Simulation summary

At the DFT (PBEsol) level, the (10-10) surface of VTaC2 (R-3m) (3.5 Å film) shows a surface energy γ of 3.05 J/m2.
According to DFT-LDA, the (110) surface of gray tin (tin) (6.9 Å film, hydrogen-capped) has an IP of 4.63 eV.
At the DFT-LDA level, the (110) surface of beta-MoNi4 (8.1 Å film) shows a surface energy γ of 3.38 J/m2.
At the DFT-LDA level, the (11-20) surface of GaAlNAs (P3m1) (7.0 Å film) shows an EA of 4.20 eV.
At the revPBE level, Sn substituting for Ge (Sn_Ge) in PdNiGeSi (Pmm2) (25% Sn) shows a density of states N(E) averaged over approximately EF ± 0.4 eV of 0.307 states/eV per atom.
At the DFT (PBE) level, the (010) surface of LiPbOI (C2/m) (8.1 Å film) shows an IP of 5.36 eV.
At the DFT (PBE) level, the (11-20) surface of ordered Rb3P0.5As0.5 (P-6m2) (9.2 Å film) (remark: doubtful) shows a density of states N(E) averaged over approximately EF ± 0.2 eV of 0.441 states/eV per atom.
At the DFT (PBEsol) level, BaSbCl (Cc) (remark: doubtful: it includes the strain energy of another functional's geometry) shows a heat of formation of -1.08 eV per atom.